compound, method, unrelaxed separation energy per unit area [J/m2], height of the monolayer above the substrate surface [Å], contact work function [eV], E_vac(with sheet) − E_vac(without sheet) [eV]
Tl(0001)/MoSe2 monolayer, r²SCAN+rVV10, 0.476, 3.17, 3.52, 0.642